[r2SCAN with semicore states] amorphous ternary oxide containing indium and zinc in a mole ratio of 1 to 3, Zn atom (bonded to 4 O at 1.89 to 2.00 Å), melt-quench model no. 7, without defects (remark: such values missed their lab check; a learned potential made the glass): ⁶⁷Zn quadrupole coupling constant (C_Q) = -16.4 MHz
[HSE06 on r2SCAN geometries] amorphous Ga-Zn oxide (Ga:Zn = 1:5), Zn atom (bonded to 4 O; 2.46 Å from the defect) at interstitial H (charge -1; as a hydroxyl; nearest metals Zn at 2.4 Å, Zn at 2.4 Å, Zn at 2.5 Å, Ga at 2.6 Å and Zn at 2.8 Å) (remark: such values missed their lab check; a learned potential made the glass; metals trap two of the electrons, and in HSE06 such forms are almost never as stable as charge +1): ⁶⁷Zn quadrupole coupling constant (C_Q) = -22.5 MHz
[DFT-r2SCAN] amorphous ternary oxide containing gallium and zinc in a mole ratio of 1 to 2, Zn atom (neighbours O at 1.83, 1.85 and 1.94 Å; nearest metal Zn at 2.86 Å; 2.7 Å from the defect) at an O vacancy (charge +2; the missing O was bonded to 1 Ga and 3 Zn; nearest metals Zn at 2.3 Å, Zn at 2.4 Å, Zn at 2.7 Å, Ga at 3.0 Å and Ga at 3.5 Å) (remark: such values missed their lab check; a learned potential made the glass): ⁶⁷Zn quadrupole coupling constant (C_Q) = 58.2 MHz, asymmetry parameter of the nuclear quadrupole interaction = 0.37
[DFT-r2SCAN] amorphous In-Ga-Zn-O (In:Ga:Zn = 1:1:4), Zn atom (bonded to 4 O; 3.81 Å from the defect) at interstitial H (charge +1; as a hydroxyl; nearest metals Zn at 2.4 Å, Zn at 2.4 Å, Zn at 2.5 Å, Zn at 2.7 Å and In at 2.7 Å) (remark: such values missed their lab check; a learned potential made the glass): ⁶⁷Zn quadrupole coupling constant (C_Q) = 19.4 MHz, asymmetry parameter of the nuclear quadrupole interaction = 0.86
[HSE06 on r2SCAN geometries] amorphous In-Ga-Zn-O (In:Ga:Zn = 3:1:1), Zn atom (bonded to 4 O; 3.57 Å from the defect) at an O vacancy (charge +2; the missing O was bonded to 3 In; nearest metals In at 2.2 Å, In at 2.5 Å, In at 3.1 Å, Ga at 3.5 Å and In at 3.5 Å) (remark: such values missed their lab check; a learned potential made the glass): ⁶⁷Zn quadrupole coupling constant (C_Q) = 24.3 MHz
[HSE06 on r2SCAN geometries] amorphous In-Zn oxide (In:Zn = 2:1), Zn atom (bonded to 4 O; to 5 O without the defect; 3.89 Å from the defect) at interstitial H (charge +1; as a hydroxyl; nearest metals In at 2.6 Å, In at 2.7 Å, In at 2.8 Å, In at 2.9 Å and In at 3.0 Å) (remark: such values missed their lab check; a learned potential made the glass): ⁶⁷Zn quadrupole coupling constant (C_Q) = -21.1 MHz
[LAK on r2SCAN geometries] amorphous In-Ga-Zn-O (In:Ga:Zn = 2:1:3), Zn atom (bonded to 4 O; 3.69 Å from the defect) at interstitial H (charge -1; as a hydroxyl; nearest metals Zn at 2.5 Å, Zn at 2.6 Å, Zn at 2.6 Å, Ga at 2.7 Å and In at 2.7 Å) (remark: such values missed their lab check; a learned potential made the glass; it may ionize in a larger cell; metals trap two of the electrons, and in HSE06 such forms are almost never as stable as charge +1): ⁶⁷Zn quadrupole coupling constant (C_Q) = 12.8 MHz
[DFT-r2SCAN] amorphous ternary oxide containing indium and zinc in a mole ratio of 1 to 5, Zn atom (bonded to 4 O; 3.54 Å from the defect) at an O vacancy (charge 0; the missing O was bonded to 1 In and 3 Zn; nearest metals Zn at 1.7 Å, Zn at 1.9 Å, Zn at 2.0 Å, In at 2.6 Å and Zn at 3.1 Å) (remark: such values missed their lab check; a learned potential made the glass; it may ionize in a larger cell): ⁶⁷Zn quadrupole coupling constant (C_Q) = 23.6 MHz, asymmetry parameter of the nuclear quadrupole interaction = 0.63
[LAK on r2SCAN geometries] amorphous ternary oxide containing indium and zinc in a mole ratio of 1 to 2, Zn atom (bonded to 3 O at 1.89 to 1.93 Å), melt-quench model no. 7, without defects (remark: such values missed their lab check; a learned potential made the glass): ⁶⁷Zn quadrupole coupling constant (C_Q) = 52.8 MHz
[HSE06 on r2SCAN geometries] amorphous ternary oxide containing gallium and zinc in a mole ratio of 1 to 1, Zn atom (with a share of the trapped electrons; neighbours O at 1.92, 1.99 and 2.00 Å; nearest metal Zn at 2.55 Å; 1.64 Å from the defect) at an O vacancy (charge 0; the missing O was bonded to 1 Ga and 3 Zn; nearest metals Zn at 1.6 Å, Zn at 1.6 Å, Zn at 1.9 Å, Ga at 2.2 Å and Ga at 3.2 Å) (remark: such values missed their lab check; a learned potential made the glass): ⁶⁷Zn quadrupole coupling constant (C_Q) = -15.0 MHz, asymmetry parameter of the nuclear quadrupole interaction = 0.47
[DFT-r2SCAN] amorphous In-Ga-Zn-O (In:Ga:Zn = 1:2:1), Zn atom (bonded to 4 O; 2.28 Å from the defect) at interstitial H (charge -1; as a hydroxyl; nearest metals Zn at 2.3 Å, Ga at 2.6 Å, In at 2.7 Å, In at 2.7 Å and In at 2.8 Å) (remark: such values missed their lab check; a learned potential made the glass; metals trap two of the electrons, and in HSE06 such forms are almost never as stable as charge +1; includes a lasting rearrangement of the glass): ⁶⁷Zn quadrupole coupling constant (C_Q) = 16.2 MHz, asymmetry parameter of the nuclear quadrupole interaction = 0.42
[DFT-r2SCAN] amorphous Ga-Zn oxide (Ga:Zn = 2:1), Zn atom (bonded to 5 O; 3.57 Å from the defect) at interstitial H (charge -1; as H on metal; nearest metals Ga at 1.5 Å, Ga at 2.5 Å, Ga at 2.8 Å, Ga at 3.0 Å and Ga at 3.1 Å) (remark: such values missed their lab check; a learned potential made the glass; usually not the lowest form at this charge): ⁶⁷Zn quadrupole coupling constant (C_Q) = -15.1 MHz, asymmetry parameter of the nuclear quadrupole interaction = 0.41
[DFT-r2SCAN] amorphous In-Ga-Zn oxide (In:Ga:Zn = 1:3:2), Zn atom (bonded to 3 O and 1 H; to 4 O without the defect; 1.80 Å from the defect) at an O vacancy holding two H (charge +2; as one H on metal and a hydroxyl; the missing O was bonded to 1 Ga and 3 Zn; nearest metals Zn at 1.8 Å, Zn at 1.9 Å, Ga at 2.2 Å, Zn at 2.9 Å and Ga at 3.3 Å) (remark: such values missed their lab check; a learned potential made the glass): ⁶⁷Zn quadrupole coupling constant (C_Q) = 12.9 MHz, asymmetry parameter of the nuclear quadrupole interaction = 0.89
[LAK on r2SCAN geometries] amorphous In-Ga-Zn-O (In:Ga:Zn = 1:1:2), Zn atom (bonded to 4 O; 3.40 Å from the defect) at an O vacancy with one H 3.4 Å away (charge -1; as H on metal; the missing O was bonded to 1 Ga and 3 Zn; the metals nearest to the vacant site are Zn at 1.5 Å, Ga at 1.6 Å, Zn at 2.8 Å, Zn at 3.3 Å and Zn at 3.4 Å) (remark: such values missed their lab check; a learned potential made the glass; metals trap two of the electrons, and in HSE06 such forms are almost never as stable as charge +1): ⁶⁷Zn quadrupole coupling constant (C_Q) = 35.0 MHz
[DFT-r2SCAN] amorphous In-Ga-Zn-O (In:Ga:Zn = 1:3:6), Zn atom (bonded to 4 O; to 5 O without the defect; 2.31 Å from the defect) at an O vacancy (charge 0; the missing O was bonded to 2 Ga and 2 Zn; nearest metals Ga at 1.5 Å, Zn at 1.6 Å, Zn at 2.3 Å, Ga at 2.7 Å and Ga at 3.5 Å) (remark: such values missed their lab check; a learned potential made the glass): ⁶⁷Zn quadrupole coupling constant (C_Q) = -20.4 MHz, asymmetry parameter of the nuclear quadrupole interaction = 0.67
[r2SCAN with semicore states] amorphous In-Ga-Zn-O (In:Ga:Zn = 2:1:2), Zn atom (bonded to 4 O at 1.85 to 2.08 Å), melt-quench model no. 5, without defects (remark: such values missed their lab check; a learned potential made the glass): ⁶⁷Zn quadrupole coupling constant (C_Q) = -30.3 MHz
[LAK on r2SCAN geometries] amorphous ternary oxide containing indium and zinc in a mole ratio of 1 to 1, Zn atom (bonded to 4 O; 2.74 Å from the defect) at an O vacancy (charge +2; the missing O was bonded to 2 In and 2 Zn; nearest metals In at 2.4 Å, In at 2.7 Å, Zn at 2.7 Å, Zn at 2.7 Å and Zn at 2.7 Å) (remark: such values missed their lab check; a learned potential made the glass): ⁶⁷Zn quadrupole coupling constant (C_Q) = 25.1 MHz
[DFT-r2SCAN] amorphous In-Ga-Zn-O (In:Ga:Zn = 5:1:6), Zn atom (bonded to 4 O; 3.23 Å from the defect) at an O vacancy (charge 0; the missing O was bonded to 3 In and 1 Zn; nearest metals Zn at 1.6 Å, In at 2.1 Å, In at 2.3 Å, In at 2.8 Å and In at 2.9 Å) (remark: such values missed their lab check; a learned potential made the glass; the sign means little, as η is near 1): ⁶⁷Zn quadrupole coupling constant (C_Q) = 17.2 MHz, asymmetry parameter of the nuclear quadrupole interaction = 0.92
[LAK on r2SCAN geometries] amorphous ternary oxide containing gallium and zinc in a mole ratio of 5 to 1, Zn atom (bonded to 4 O at 1.90 to 2.09 Å), melt-quench model no. 6, without defects (remark: such values missed their lab check; a learned potential made the glass): ⁶⁷Zn quadrupole coupling constant (C_Q) = 19.0 MHz
[HSE06 on r2SCAN geometries] amorphous In-Ga-Zn-O (In:Ga:Zn = 2:1:1), Zn atom (bonded to 4 O; 3.52 Å from the defect) at an O vacancy (charge 0; the missing O was bonded to 1 In and 2 Ga; nearest metals In at 1.6 Å, Ga at 1.7 Å, Ga at 2.2 Å, Zn at 3.4 Å and Zn at 3.5 Å) (remark: such values missed their lab check; a learned potential made the glass): ⁶⁷Zn quadrupole coupling constant (C_Q) = 24.8 MHz
[DFT-r2SCAN] amorphous In-Ga-Zn-O (In:Ga:Zn = 2:3:1), Zn atom (bonded to 4 O; 2.28 Å from the defect) at interstitial H (charge -1; as a hydroxyl; nearest metals Zn at 2.3 Å, Zn at 2.4 Å, Ga at 2.5 Å, Ga at 2.6 Å and Zn at 2.7 Å) (remark: such values missed their lab check; a learned potential made the glass; metals trap two of the electrons, and in HSE06 such forms are almost never as stable as charge +1): ⁶⁷Zn quadrupole coupling constant (C_Q) = -14.6 MHz, asymmetry parameter of the nuclear quadrupole interaction = 0.26